When LiHg2TlSe2S2 (space group C2) is calculated with DFT-PBEsol, the calculated direct band gap is 0.203 eV.

We ran GW (G0W0 from HSE06) on In5P3AsSb (space group Cm) and found that its calculated direct band gap is 0.782 eV.